{"compound": "Li₂TaOsS₆", "space_group": "R3", "method": "PBEsol", "mass density [g/cm^3]": 5.584, "mean distance to the closest neighbouring atom [Å]": 2.356, "a-axis length [Å]": 6.127, "unit-cell edge length c [Å]": 15.85, "S-site bond length averaged over the 3 nearest neighbours [Å]": 2.382}